3-layer stack of α-In2Se3 (fourfold side down) in AbBcA BaAcB AbBcA stacking, atomic planes listed from the bottom, A/B/C for anions and a/b/c for cations / r2SCAN+rVV10 (remark: not checked against measurements; rough, as the gap is nearly or fully closed) / projected weight of the lowest-energy conduction band state on layer 2 from the bottom: 0.00 % / projected weight of the lowest-energy conduction band state on layer 3 from the bottom: 100 %
AbA CaC AbA stacked MoS2/MoS2/WS2 heterostructure with WS2 on top, registry given bottom first, anions in caps, strained to a shared lattice constant a / rev-vdW-DF2 with spin-orbit coupling (remark: not checked against measurements) / projected weight of the lowest-energy conduction band state on layer 2 from the bottom: 61 % / projected weight of the lowest-energy conduction band state on layer 3 from the bottom: 12 %
stack of MoSe2, MoSe2 and WSe2 (bottom to top) in AbA BaB CbC stacking, registry given bottom first, anions in caps, strained to a shared lattice constant a / HSE06 on r2SCAN+rVV10 geometries (remark: not checked against measurements) / projected weight of the lowest-energy conduction band state on layer 2 from the bottom: 52 % / projected weight of the lowest-energy conduction band state on layer 3 from the bottom: 8 %
3-layer WS2 with AbA BcB CbC stacking, atomic planes listed from the bottom, A/B/C for anions and a/b/c for cations / r2SCAN+rVV10 (remark: not checked against measurements) / projected weight of the lowest-energy conduction band state on layer 2 from the bottom: 0.00 % / projected weight of the lowest-energy conduction band state on layer 3 from the bottom: 0.00 %
3-layer stack of GaSe in AbbA CaaC AbbA stacking, atomic planes listed from the bottom, A/B/C for anions and a/b/c for cations / rev-vdW-DF2 with spin-orbit coupling (remark: not checked against measurements) / projected weight of the lowest-energy conduction band state on layer 2 from the bottom: 38 % / projected weight of the lowest-energy conduction band state on layer 3 from the bottom: 31 %
3-layer MoS2 nanosheet with AbA BaB AbA interlayer registry, atomic planes listed from the bottom, A/B/C for anions and a/b/c for cations / HSE06 on r2SCAN+rVV10 geometries (remark: not checked against measurements) / projected weight of the lowest-energy conduction band state on layer 2 from the bottom: 100 % / projected weight of the lowest-energy conduction band state on layer 3 from the bottom: 0.00 %
stack of α-In2Se3-type In2S3 (fourfold side up), α-In2Se3-type In2S3 (fourfold side down) and α-In2Se3-type In2S3 (fourfold side up) (bottom to top) in AcBbA BcCaB CbAaC stacking, atomic planes listed from the bottom, A/B/C for anions and a/b/c for cations / rev-vdW-DF2 with spin-orbit coupling (remark: not checked against measurements) / projected weight of the lowest-energy conduction band state on layer 2 from the bottom: 46 % / projected weight of the lowest-energy conduction band state on layer 3 from the bottom: 17 %
a 3-layer stack of InSe in AbbA BccB CbbC stacking, sites lettered from the bottom, anions in capitals / rev-vdW-DF2 with spin-orbit coupling (remark: not checked against measurements) / projected weight of the lowest-energy conduction band state on layer 2 from the bottom: 36 % / projected weight of the lowest-energy conduction band state on layer 3 from the bottom: 32 %